{"compound": "NaInP2", "space_group": "P-421m", "method": "r2SCAN+rVV10", "formation energy [eV atom⁻¹]": -0.4}
{"compound": "Mn4N3", "space_group": "I4/mmm", "method": "r2SCAN", "formation energy [eV atom⁻¹]": -0.6}
{"compound": "rhombohedral Sn₂MgCaO₆", "space_group": "R3, rhombohedral", "method": "r2SCAN", "formation energy [eV atom⁻¹]": -2.4}
{"compound": "monoclinic CdSe₂O₅", "space_group": "C2/c, monoclinic", "method": "r2SCAN+D4", "formation energy [eV atom⁻¹]": -1.0, "experimental value": "CdSe2O5 (phase not stated): formation enthalpy = -828 kJ/mol (298 K)"}
{"compound": "cubic Ni₄MnGd", "space_group": "F4̄3m, cubic", "method": "r2SCAN", "formation energy [eV atom⁻¹]": -0.3}
{"compound": "TlAg2InO4", "space_group": "P-3m1", "method": "HSE06", "formation energy [eV atom⁻¹]": -0.7}
{"compound": "orthorhombic nickel diphosphide (NiP₂)", "space_group": "Pnnm, orthorhombic", "method": "PBEsol", "formation energy [eV atom⁻¹]": -0.5, "experimental value": "NiP2 (C2/c): formation enthalpy = -40 kcal/mol (298 K)"}
{"compound": "cubic InNiNb₆", "space_group": "Pm3̄, cubic", "method": "r2SCAN", "formation energy [eV atom⁻¹]": 0.0}
{"compound": "orthorhombic AuCuK₂S₄", "space_group": "Amm2, orthorhombic", "method": "r2SCAN", "formation energy [eV atom⁻¹]": -0.7}
{"compound": "trigonal Tm₃S₂", "space_group": "P3̄m1, trigonal", "method": "r2SCAN", "formation energy [eV atom⁻¹]": -1.7}
{"compound": "orthorhombic Nb₃Si₂B₂", "space_group": "Immm, orthorhombic", "method": "r2SCAN", "formation energy [eV atom⁻¹]": -0.6}
{"compound": "Bi2S5", "space_group": "C2", "method": "r2SCAN+D4", "formation energy [eV atom⁻¹]": -0.3}
{"compound": "monoclinic TiGaBiCaO₆", "space_group": "Pc, monoclinic", "method": "r2SCANh", "formation energy [eV atom⁻¹]": -2.5}
{"compound": "orthorhombic Bi₂SrO₄", "space_group": "Pbam, orthorhombic", "method": "r2SCAN+rVV10", "formation energy [eV atom⁻¹]": -1.8}
{"compound": "tetragonal V₄GaNaK₄O₁₄", "space_group": "P4̄, tetragonal", "method": "r2SCAN+U", "formation energy [eV atom⁻¹]": -2.4}
{"compound": "Li2Ga3AlAs2Te4", "space_group": "Cm", "method": "r2SCAN+rVV10", "formation energy [eV atom⁻¹]": -0.5}
{"compound": "rhombohedral Al₂CaSb₂", "space_group": "R3̄m, rhombohedral", "method": "r2SCAN+rVV10", "formation energy [eV atom⁻¹]": -0.5}
{"compound": "rhombohedral VMg₄O₅", "space_group": "R3̄m, rhombohedral", "method": "r2SCAN+U", "formation energy [eV atom⁻¹]": -2.9}
{"compound": "rhombohedral Pt₃Cu₄O₈", "space_group": "R3̄m, rhombohedral", "method": "r2SCAN+U", "formation energy [eV atom⁻¹]": -0.6}
{"compound": "orthorhombic nickel(II) niobate (NiNb₂O₆)", "space_group": "Pbcn, orthorhombic", "method": "r2SCAN+U", "formation energy [eV atom⁻¹]": -2.6}
{"compound": "hexagonal NiLu₂P₂", "space_group": "P6₃/mmc, hexagonal", "method": "r2SCAN", "formation energy [eV atom⁻¹]": -1.5}
{"compound": "tetragonal Si₃As₄", "space_group": "I4̄2m, tetragonal", "method": "r2SCAN+rVV10", "formation energy [eV atom⁻¹]": -0.1}
{"compound": "tetragonal SnIn₂₂ZnO₃₂", "space_group": "P4̄2m, tetragonal", "method": "r2SCAN+rVV10", "formation energy [eV atom⁻¹]": -1.7}
{"compound": "rhombohedral Al₂C₃N₆", "space_group": "R3̄c, rhombohedral", "method": "HSE06", "formation energy [eV atom⁻¹]": -0.4}